Computed values

[DFT (r2SCAN)] La₈NiGa₂ (C2/m, #12): plasma energy = 2.18 eV, r.m.s. Fermi speed = 2.58 ×10⁵ m/s, resistivity–mean free path product (ρλ) = 28.7 ×10⁻¹⁶ Ω m², minimum plasma energy ħω_p = 1.84 eV, largest intraband plasma frequency = 2.34 eV, product of bulk resistivity and mean free path (ρ0λ) along the optimal axis = 25.0 ×10⁻¹⁶ Ω m²
[DFT (r2SCAN)] CaMgGa3 (I-4m2): plasma energy = 4.75 eV, r.m.s. Fermi speed = 9.21 ×10⁵ m/s, resistivity–mean free path product (ρλ) = 20.6 ×10⁻¹⁶ Ω m², minimum plasma energy ħω_p = 3.64 eV, largest intraband plasma frequency = 5.22 eV, product of bulk resistivity and mean free path (ρ0λ) along the optimal axis = 17.4 ×10⁻¹⁶ Ω m²